ZrHf7C3N5 [P3m1, trigonal], O atom occupying a N lattice site (O_N) (site 1 of 5), 20% O doping
functional: DFT-PBEsol
density of states within about 0.4 eV of the Fermi level: 0.273 states/eV per atom

NiFe3Zr3Ge2 [P31m, trigonal], Al atom occupying a Ge lattice site (Al_Ge), 1/6 substitution
functional: r²SCAN+rVV10
density of states within about 0.4 eV of the Fermi level: 0.659 states/eV per atom
spin polarisation near the Fermi level: -26.30 %
net spin moment of the cell: 21.68 μB
largest spin moment on one atom: 2.851 μB